At the LDA level, Ba2AuCuAs2 (P-6m2) shows a density of electronic states g(E) within roughly 0.4 eV on either side of the Fermi level of 0.183 states/eV per atom.